## Ga2SiS in I-42d, temperature: 900, bands: hse06, carriers: holes, doping: 19
AMSET without the carriers' screening of phonons (r2SCAN's bands fitted to HSE06's, with spin-orbit coupling) results
Seebeck coefficient with 10¹⁹ holes per cm³ at 900 K by AMSET: 577 μV/K
peak power factor with holes at 900 K by AMSET: 50.6 μW/(cm K²)
peak power factor with holes at 900 K by AMSET along the best axis: 56.8 μW/(cm K²)
ratio of the best axis's peak power factor with holes at 900 K by AMSET to the worst axis's at that doping: 1.2
peak figure of merit with holes at 900 K for an assumed lattice: 2.14

## pyrite-type MgSe₂, temperature: 900, bands: hse06, carriers: holes, doping: 19
AMSET without the carriers' screening of phonons (r2SCAN's bands fitted to HSE06's, with spin-orbit coupling) results
Seebeck coefficient with 10¹⁹ holes per cm³ at 900 K by AMSET: 543 μV/K
peak power factor with holes at 900 K by AMSET: 17.7 μW/(cm K²)
peak power factor with holes at 900 K by AMSET along the best axis: 17.7 μW/(cm K²)
ratio of the best axis's peak power factor with holes at 900 K by AMSET to the worst axis's at that doping: 1.0
peak figure of merit with holes at 900 K for an assumed lattice: 1.04

## CuZn₂GaTe₄ in I4̄2m, #121
AMSET without the carriers' screening of phonons (r2SCAN's bands fitted to HSE06's, with spin-orbit coupling) results
Seebeck coefficient with 10¹⁹ holes per cm³ at 900 K by AMSET: 408 μV/K
rate at which polar phonons scatter holes in the pure crystal at 900 K: 78.4 per ps
ratio of the best axis's peak power factor with holes at 900 K by AMSET to the worst axis's at that doping: 1.1